Simulation summary

At the r2SCAN with spin–orbit coupling level, Sn4SeS3 (space group Pmn21) shows a VB spin splitting of 5 meV and a conduction band spin-splitting energy of 0.00 meV.
At the r2SCAN with spin–orbit coupling level, V2LaK2CsO8 (space group P21/m) shows a VB spin splitting of 0.00 meV, a VB spin-splitting coefficient α of 0.00 eV Å, a conduction band spin-splitting energy of 0.00 meV and a CB spin-splitting coefficient α of 0.00 eV Å.
According to r2SCAN with spin–orbit coupling, BaZrCl6 (space group C2/c) has a VB spin splitting of 0.00 meV, a VB spin-splitting coefficient α of 0.00 eV Å, a conduction band spin-splitting energy of 0.00 meV and a CB spin-splitting coefficient α of 0.00 eV Å.
At the r2SCAN with spin–orbit coupling level, BeCu2GeS4 (space group I-42m) shows a VB spin splitting of 0.00 meV and a conduction band spin-splitting energy of 0.00 meV.